Computed values

compound, symmetry, system, functional, remark, result
Pb4S3Se, P21/m, "(001) surface, 11.9 Å film", HSE06, -, mean distance to the nearest neighbour 2.734 Å; distance between the film's outermost nuclei 9.003 Å; shortest distance between two atoms 2.698 Å
NbTe4 (niobium tetratelluride), "C2/c, #15", "Cd_Nb, 1 out of 6", PBEsol, doubtful, substitution energy 2.42 eV
MgCo, "Fd-3m, #227", "Cu_Co (site 1 of 2), 1 out of 12", HISS, -, density of states within about 0.4 eV of the Fermi level 0.297 states/eV per atom; spin polarisation near the Fermi level -1.07 %; net spin moment of the cell 21.15 μB; largest spin moment on one atom 2.026 μB
Mg5Cd3S8, "P-4, #81", "Au_Cd (site 1 of 2), 1 out of 6", mBJ, -, net spin moment of the cell 1 μB; largest spin moment on one atom 0.321 μB